[DFT (r2SCAN)] Mg1 Os2 Ta1 (Fm-3m, cubic): volume per atom = 15.3 Å³/atom